{"formula": "Ta2Nb2Ru5Co", "sg": "Cm", "case": "Cm order with 60% unlike pairs", "xc": "PET-OMat-S (machine-learned potential)", "energy relative to the Cm order with 80% unlike pairs [meV/atom]": -0.565}